According to WC, trigonal Ag₅O₆Pb₂ (P3̄1m) has an average DOS within approximately ±0.4 eV of the Fermi level of 0.117 states/eV per atom. According to PBEsol, cubic Mn₂Se₄Zn (Fd3̄m) ([001] axis strained uniaxially by +1%) has an average DOS within approximately ±0.4 eV of the Fermi level of 0.520 states/eV per atom, a degree of spin polarisation around EF of 27.36 %, a largest on-site spin moment of 3.531 μB, a ΔE vs. the undeformed cell of 0.126 meV/atom and a uniaxial normal stress (compression negative) of 0.313 GPa. According to r²SCAN, orthorhombic S₄SnW (Imma) ((001) biaxial strain, ε = +1.5%) has an average DOS within approximately ±0.4 eV of the Fermi level of 0.343 states/eV per atom, a ΔE vs. the undeformed cell of 2.719 meV/atom and an average in-plane stress (tensile positive) of 1.191 GPa. According to r²SCAN, body-centered tetragonal In has an average DOS within approximately ±0.4 eV of the Fermi level of 0.455 states/eV per atom and a frequency of the highest optical mode at Γ in the computed cell of 90.52 cm⁻¹.